Calculated properties

compound  method  remark  shortest distance to an Ru atom at the transition state of the lowest-barrier hop [Å]  adatom height at the transition state of the easiest hop, relative to the clean surface's outermost atom [Å]  Bader charge at the transition state of the lowest-barrier hop [e]  adatom local spin magnetic moment, magnitude, by Hirshfeld analysis at the saddle of the minimum-barrier hop [μ_B]
isolated W adatom on Ru(0001) whose top layer contains Co at a fraction of 1/4  PBEsol  the added element's arrangement is assumed  2.25  1.68  0.42  0.03